At the r²SCAN level, Y$_{5}$Si$_{3}$H (space group No. 193) (remark: metallic, and in good metals electrons carry most of the heat) shows a bulk over shear modulus of 1.33, a longitudinal sound speed of 5.99 km/s, a transverse sound speed of 3.67 km/s, a mean sound speed of 4.06 km/s, a Debye temperature of 433 K and a minimum lattice thermal conductivity of 0.96 W/(m K). According to r²SCAN+rVV10, C$_{8}$H$_{10}$FN$_{3}$O$_{5}$ (space group No. 4) has a field gradient Vzz (F) of 28.2 ×10²¹ V/m² and a field gradient's asymmetry (F) of 0.02. According to r²SCAN+rVV10, C16H16N2 (space group P21/c) has an electron density of states mass of 5.5 m_e, an effective density of conduction states at 300 K of 3.2e+20 per cm³, a distance to the next conduction band of 0.00 eV, a hole mass of 3.1 m_e, a hole density of states mass of 5.8 m_e and an effective density of valence states at 300 K of 3.5e+20 per cm³. According to r²SCAN, Cr$_{2}$Na$_{2}$SiS$_{6}$ (space group No. 12) has an electrons per atom (filled shells, Cr 3d) of 4.7, a band centre from the valence band top (filled shells, Cr 3d) of -1.80 eV, an electrons per atom (filled shells, Si 3p) of 2.2, an electrons per atom (filled shells, S 3p) of 4.8 and a band centre from the valence band top (filled shells, S 3p) of -2.58 eV. According to r²SCAN, Ta6NbW2 (space group C2/m) has an absorption of a small sphere in water (400 to 700 nm) of 14 μm²/μm³ and an absorption of a small sphere in water (700 to 1350 nm) of 5.3 μm²/μm³. According to r²SCAN+rVV10, BaN (space group C2/m) has a mean electron mass of 2.10 m_e. At the r²SCAN level, Rh$_{6}$Ni$_{5}$V (space group No. 71) shows a states at the Fermi level of 0.98 per eV per atom. According to r²SCAN+rVV10, C$_{4}$H$_{12}$N$_{2}$O$_{13}$Sr$_{2}$ (space group No. 2) has a mean Bader basin volume (Sr) of 16.3 Å³, a mean Bader basin volume (C) of 7.9 Å³, a mean Bader basin volume (O) of 16.5 Å³, a mean Bader basin volume (N) of 6.0 Å³ and a mean Bader basin volume (H) of 4.5 Å³.